Computed values

When an In atom (bonded to 5 O; to 6 O without the defect; 2.39 Å from the defect) at an O vacancy (charge +2; the missing O was bonded to 4 In; nearest metals In at 2.1 Å, In at 2.2 Å, In at 2.4 Å, In at 2.8 Å and Zn at 3.0 Å) in amorphous oxide of In and Zn in the atomic ratio 1:2 is calculated with r2SCAN (remark: such values missed their lab check, which had only other elements; a learned potential made the glass; includes a lasting rearrangement of the glass), the quadrupole coupling C_Q of ¹¹⁵In is -281 MHz and the field-gradient asymmetry η is 0.62. We ran RPBE//rev-vdW-DF2 on cyclo[CH(SiCl3)CHCHCHCH] adsorbed on Ni/Si-terminated NiSi(010) (axes b < a < c) (remark: the same calculation in rev-vdW-DF2 missed its lab check on binding energies) and found that its harmonic free energy of adsorption at 10 Pa (200 °C) is 0.75 eV, its harmonic free energy of adsorption at 10 Pa (300 °C) is 1.07 eV and its harmonic free energy of adsorption at 10 Pa (400 °C) is 1.38 eV. We ran PBEsol on HSE06 geometries on a complex of a F atom occupying a C lattice site and a missing C atom in 4H-carborundum (4H polytype, charge +2, spin 1/2, on the quasi-cubic site of C and the quasi-cubic site of C, about C1 symmetry, nucleus: Si with 3 C at 1.86 to 1.91 Å and 1 Si at 2.60 Å, 3.2 Å from the atom with the most spin) (remark: the isotropic part lacks core polarization) and found that its isotropic ²⁹Si hyperfine coupling a is -183 MHz and its axial ²⁹Si hyperfine coupling b (A∥ = a + 2b) is -20.7 MHz. We ran DD-r²SCAN on Cu on Zr's site in monoclinic ZrO2 (P21/c) (in its lowest form at each charge) (remark: the spin is unsure; not checked against measurements) and found that its lowest principal value of the elastic dipole (positive if it expands the crystal) (charge -1, Fermi level at the valence band top) is -8.2 eV, its middle principal value of the elastic dipole (positive if it expands the crystal) (charge -1, Fermi level at the valence band top) is 0.6 eV and its highest principal value of the elastic dipole (positive if it expands the crystal) (charge -1, Fermi level at the valence band top) is 1.0 eV. We ran LDA on ZrO₂:Ce in the polar orthorhombic phase at 6.25% cation substitution, the dopants filling adjacent (010) cation planes in turn (zero stress, Zr₃₀Ce₂O₆₄ supercell, single domain, axis 1 ∥ long axis, axis 3 ∥ P (fluorite reference)) (remark: not checked against measurements) and found that its piezoelectric constant d33 is -4.5 pm/V, its piezoelectric constant d31 is -0.2 pm/V, its piezoelectric constant d32 is -2.9 pm/V, its piezoelectric constant d15 is -1.5 pm/V, its piezoelectric constant d24 is 9.4 pm/V and its piezoelectric constant d33,f of a clamped film (along c) is -5.67 pm/V. We ran LAK on r²SCAN geometries on an In atom (neighbours O at 2.10, 2.13, 2.18, 2.25 and 2.30 Å; H at 2.05 Å; nearest metal Zn at 2.72 Å; 2.05 Å from the defect) at interstitial H (charge 0; as H on metal; nearest metals Zn at 1.8 Å, In at 2.0 Å, Zn at 2.8 Å, Zn at 2.9 Å and Zn at 3.0 Å) in amorphous oxide of In and Zn in the atomic ratio 1:5 (remark: a learned potential made the glass; the structure isn't a minimum in HSE06; the isotropic part lacks core polarization; this form is never the stable one in HSE06) and found that its isotropic ¹¹⁵In hyperfine coupling is -170 MHz, its principal ¹¹⁵In hyperfine value (smallest in size) is -123 MHz, its principal ¹¹⁵In hyperfine value (middle in size) is -191 MHz and its principal ¹¹⁵In hyperfine value (largest in size) is -196 MHz. We ran ωB97X-D3(BJ) on gaseous MgBr⁺ (singlet, cation of: magnesium monobromide) and found that its Hirshfeld charge on the Mg atom is 1.15 e and its Hirshfeld charge on the Br atom is -0.15 e. We ran PBE0-D3(BJ)//ωB97X-D3(BJ) on the bimolecular gas-phase insertion step SiH₂ + IrH(CO)₄ → Ir(SiH₃)(CO)₄ (remark: the same calculation in ωB97M-V missed its lab check on transition metals' reaction enthalpies) and found that its reaction enthalpy at 298 K is -279.0 kJ/mol. When an In atom (neighbours O at 2.06, 2.10, 2.10, 2.28 and 2.36 Å; nearest metal Ga at 2.96 Å; 2.15 Å from the defect) at an O vacancy (charge +1; the missing O was bonded to 2 In and 1 Ga; nearest metals Ga at 1.9 Å, In at 2.1 Å, In at 3.0 Å, Ga at 3.7 Å and Ga at 3.7 Å) in amorphous InGaZnO₄ is calculated with LAK on r²SCAN geometries (remark: a learned potential made the glass; it may ionize in a larger cell; this form is never the stable one in HSE06), the net s spin on the atom (in its PAW sphere) is 0.021 electrons, the net p spin on the atom (in its PAW sphere) is 0.025 electrons and the net d spin on the atom (in its PAW sphere) is 0.009 electrons. When the initial uptake of (ethylcyclopentadienyl)(pyrrolyl)ruthenium with no inhibitor on amorphous MoO₃ (a proxy for native Mo oxide) versus amorphous SiO₂ at OH coverages of 4.1 and 4.1 nm⁻² respectively (precursor pressure at the surface 10 Pa) is calculated with transition-state theory on optB88-vdW//r²SCAN+rVV10 (no better than guessing on published processes) (remark: r2SCAN+rVV10 missed its lab check on sticking probabilities; first steps on ideal surfaces, not a film's selectivity; one patch of a glass that a learned potential made; the limits are for a further step that takes 1 s or no time; the slab has a lower form; this approach missed its lab check on selectivity; uptake on SiO2 is rough; uptake on oxidised Mo is rough), the lower limit of log10 of the uptake rate on oxidised Mo over that on SiO2 (250 °C) is 0.0 and the upper limit of log10 of the uptake rate on oxidised Mo over that on SiO2 (250 °C) is 2.4. We ran one-shot HSE06 on r²SCAN+rVV10 orbitals and geometries on a free-standing (100) slab of monoclinic (P21/c) Hf₀.₅Zr₀.₅O₂ with 6 cation layers (alternating planes of hafnium and zirconium, lateral lattice allowed to relax, areas as originally cut, pristine surfaces) (remark: not checked against measurements) and found that its surface energy (mean of both faces) is 1.71 J/m² and its energy relative to the bulk monoclinic (P21/c) phase is 488.2 meV per cation. When the step H₂O* + Cl* → HCl* + OH* on the Al-terminated (001) facet of the θ phase of CuAl₂ is calculated with optB88-vdW//rev-vdW-DF2 (remark: not checked against measurements), the reaction energy (each species adsorbed separately) is 0.50 eV. We ran PBEsol on Ruddlesden-Popper Ba3Hf2O7 ((001) film at 0% biaxial strain, space group I4/mmm, the ideal Ruddlesden-Popper cell's axes a ≤ b) (remark: the same calculation in PBEsol on the r2SCAN+rVV10 structure missed its lab check) and found that its optical permittivity along a is 4.52, its optical permittivity along b is 4.52 and its optical permittivity along c is 4.58. When Ir(hfac)(CO) adsorbed on Ir(111) (hfac: hexafluoroacetylacetonate) is calculated with rev-vdW-DF2, the longest C-C bond length within the adsorbate is 1.55 Å and the longest C-F bond length within the adsorbate is 1.36 Å. We ran ωB97M(2)//PBE0-D3(BJ) on the gas-phase reaction H2O2 → H2 + O2 (remark: not checked against measurements) and found that its reaction enthalpy at 298 K is 124.5 kJ/mol. We ran r2SCAN on a Si dangling bond (backed by three C) near the interface of SiO2 on the polar faces of 4H-SiC (0.8 Å into the 4H-SiC from interface 1, the Si face, (0001), of 4H-SiC against SiO2, total charge 0, reaction: Si-Cl + H2O → Si-OH + HCl) (remark: one path at one site in one model; an end point may not be fully relaxed; the path dips below its end; not checked against measurements) and found that its reverse barrier is 1.80 eV and its reaction energy (final less initial state) is -0.28 eV.